Computed values

Within WC, CaTiH6 (R-3m) (remark: doubtful: it relaxed to a cell whose proportions differ from the given one's by over 8%; without LO-TO splitting) is found to have a maximum zone-center phonon frequency (no LO-TO splitting) of 1548 cm^-1. Experimentally, InSe (R3m) has a smallest direct gap of 1.35 eV (rhombohedral). 3R-InSe was studied in rev-vdW-DF2, where its calculated smallest valence-to-conduction band gap at the same k-point equals 0.153 eV. Al5NPAs3 (Imm2) (on the lattice of Ga5NPAs3) was studied in DFT-HSE06, where its calculated smallest valence-to-conduction band gap at the same k-point equals 1.632 eV. K₄NiO₄ (#12) was studied in DFT-r2SCAN, where its ΔE_f equals -1.28 eV atom⁻¹.